Simulation summary

r2SCAN+rVV10 run on KTi2OTe2 (space group P4/mmm) finished: magnetic moment per atom = 0.00 Bohr magnetons per atom
r2SCAN run on LiPN2 (space group I-42d) finished: density ρ = 2.95 g/cm^3, decomposition energy ΔE_d (compound minus competing phases) = -213 meV/atom, cohesive energy of the solid = 4.59 eV atom⁻¹